Simulation summary

When a two-atom system of uncharged F and Si in free space (lowest electronic state found, relative to the separated-atom limit) is calculated with scalar-relativistic PBE0 (remark: not checked against measurements), the interaction energy (0.35 Å apart) is 859.2 eV, the interaction energy (0.4 Å apart) is 607.6 eV, the interaction energy (0.45 Å apart) is 443.7 eV, the interaction energy (0.5 Å apart) is 334.4 eV, the interaction energy (0.6 Å apart) is 206.7 eV and the interaction energy (0.7 Å apart) is 131.1 eV. We ran ωB97M-V/SMD//B3LYP-D4 on the In-P bond-breaking step in wet etching of InP (modeled by the In(OH)<sub>2</sub>(H<sub>2</sub>O)-PH<sub>2</sub> cluster) by liquid water (microsolvated by 3 additional waters, hydrolysis in pure water) (remark: this method missed its lab check; includes the metal's uptake of water; the metal may hold too few waters) and found that its Gibbs energy of the reactant complex relative to the separated reactants (25 °C) is -0.2 kJ/mol, its Gibbs energy of the first transition state relative to the separated reactants (H transfer, 25 °C) is 88.5 kJ/mol, its Gibbs energy of the intermediate relative to the separated reactants (with the bond whole and no new group other than water on the metal, 25 °C) is 31.9 kJ/mol and its Gibbs energy of the product complex relative to the separated reactants (25 °C) is 31.6 kJ/mol. We ran r2SCAN+rVV10 on HCOOH adsorbed on a bare RuO<sub>2</sub>(110) slab (undissociated, 0.85 molecules/nm²) (remark: the slab's magnetism is unchecked; the slab's magnetism is probably much exaggerated; at best metastable, as a reacted form is lower in r2SCAN+rVV10) and found that its net Bader charge on the adsorbate is 0.08 e, its work function change on adsorption is -0.54 eV and its magnitude of the adsorbate's Hirshfeld spin moment is 0.01 μB. We ran rev-vdW-DF2//r2SCAN+rVV10 on the reaction SiH2Cl* + H* → SiH2* + HCl(g) (elimination from an adsorbed fragment; the group's Cl leaves with the other site's H) at two bonded surface atoms (Ge-SiH2Cl and Ge-H) on otherwise H-covered Si(110) (1.25 nm² cell) (remark: not checked against measurements; no saddle was found; the path's product lies well above the lowest) and found that its activation barrier is 2.47 eV. We ran rev-vdW-DF2 on CH<sub>2</sub>C(O)CHCCH* → CH<sub>2</sub>C(O)CHCC* + H* on the Sc/Si-terminated ScSi(010) surface (lattice constants c < a < b) (remark: not checked against measurements) and found that its reaction energy (each species adsorbed separately) is 0.26 eV. When an O atom (neighbours Ga at 1.87 Å (which has 4 O), Ga at 1.93 Å (3 O), Zn at 1.96 Å (4 O), In at 2.64 Å (5 O); 2.91 Å from the defect) at an O vacancy (charge +1; the missing O was bonded to 1 In and 2 Ga; nearest metals Ga at 1.8 Å, Ga at 2.3 Å, In at 3.3 Å, In at 3.3 Å and Ga at 3.5 Å) in amorphous In-Ga-Zn oxide (In:Ga:Zn = 1:2:1) is calculated with LAK on r2SCAN geometries (remark: a learned potential made the glass; this form is never the stable one in HSE06), the net s spin on the atom (in its PAW sphere) is 0.008 electrons and the net p spin on the atom (in its PAW sphere) is 0.055 electrons. We ran ωB97M-V//ωB97X-D3(BJ) on gas-phase cleavage of the Lu⁺–O bond in LuO⁺ to give Lu⁺ and O (remark: not checked against measurements) and found that its dissociation energy at 0 K is 5.03 eV. When an O vacancy with 2 N in place of 2 O beside it near the interface of amorphous HfO2 on amorphous InGaZn4O7 (0.6 Å into the amorphous InGaZn4O7 from interface 1) is calculated with TASK (remark: one site in one model; a metastable level in HSE06; the glass itself may hold the carrier; includes a wider rearrangement of the stack; the same calculation in HSE06 missed its lab check), the transition level above valence band of amorphous InGaZn4O7 (+1/0) is 0.64 eV. We ran CCSD(T)//ωB97X-D3(BJ) on the gas-phase ion-pair formation e⁻ + N2H2 → NH⁺ + NH⁻ + e⁻ (parent molecule: diazene) (remark: not checked against measurements; a ground state's spin is unsure; spin-contaminated) and found that its thermochemical threshold energy at 0 K is 18.35 eV. When wurtzite Zn<sub>0.67</sub>Mg<sub>0.33</sub>O doped with Hf (4.17% of cation sites), charge-compensated by cation vacancies (4.17% of cation sites) (single-domain, fully relaxed Zn<sub>28</sub>Mg<sub>16</sub>Hf<sub>2</sub>O<sub>48</sub> supercell, one special quasi-random structure) is calculated with LDA (remark: not checked against measurements), the elastic constant C11 is 189 GPa, the elastic constant C12 is 117 GPa, the elastic constant C13 is 102 GPa, the elastic constant C33 is 126 GPa and the elastic constant C44 is 44 GPa. We ran r2SCAN+rVV10//rev-vdW-DF2 on MoO(NH<sub>2</sub>)Cl<sub>2</sub>(ad) → MoO(NH)Cl<sub>2</sub>(ad) + H(ad) on β-Mo<sub>2</sub>N(001) (Mo/N-terminated) (remark: the same calculation in rev-vdW-DF2 missed its lab check) and found that its activation barrier from the adsorbed reactant is 1.46 eV. When W at the Zr position (W<sub>Zr</sub>) in ferroelectric orthorhombic ZrO<sub>2</sub> (growth conditions chosen to minimise the dopant's formation energy, chemical potentials of 0 eV (W) and -4.89 eV (Zr) referenced to the elements) is calculated with r2SCAN with HSE06 band edges (remark: not checked against measurements), the formation energy with Fermi level at valence band top (charge -4) is 20.41 eV and the formation energy with Fermi level in mid gap is -0.04 eV. When the reaction O-H* + MoO2Br2 → O-MoOBr2(OH)* on amorphous HfO<sub>2</sub> film surface with an areal OH density of 6.7/nm² (1.19 nm² of surface per supercell) is calculated with ωB97M-V//r2SCAN+rVV10 (remark: r2SCAN+rVV10 missed its lab check on barriers; one patch of a glass that a learned potential made), the activation barrier (from the adsorbed state) is 0.68 eV and the transition-state energy (relative to the separated reactants) is -1.37 eV. When a surface Ru atom (bonded to 9 Ru, and to I of the adsorbate; 1.2 Å below the adsorbate-free surface's top heavy atom; one of 2 alike) beside intact adsorbed TiI4 on Ru(0001), with a quarter layer of O in hcp hollows (2×2) (coverage 0.99 per nm²) is calculated with RPBE ΔSCF on r2SCAN+rVV10 geometries (remark: its lab check passed, but had no case like this; partly dissociated, with a bond stretched by over 18%; at best metastable, as a reacted form is lower; a bond of the surface opens), the core-level Ru 3d5/2 binding energy (from the Fermi level, calibrated to one measured line) is 279.59 eV and the core-level Ru 3d5/2 binding-energy shift (relative to the substrate's own line) is -0.40 eV. When the gas-phase reaction TeH(NiPr2) → Te + HNiPr2 is calculated with PBE0-D3(BJ), the magnitude of the transition state's imaginary frequency is 1432 cm-1, the Te-H distance in the transition state (breaking bond) is 1.736 Å, the Te-N distance in the transition state (breaking bond) is 2.172 Å and the N-H distance in the transition state (forming bond) is 1.555 Å. When the reaction Ge2H6(g) → Ge2H5* + H* (dissociative adsorption) at neighbouring atoms of two dimers in one row (bare Si and bare Si) on clean Si(001)-2×1 (2.36 nm² cell) is calculated with rev-vdW-DF2//r2SCAN+rVV10 (remark: r2SCAN+rVV10 missed its lab check on barriers), the activation barrier (from the adsorbed state) is 0.20 eV, the transition-state energy (relative to the separated reactants) is -0.47 eV, the reverse barrier is 1.77 eV and the overall barrier (largest rise from any state to a later one) is 0.20 eV.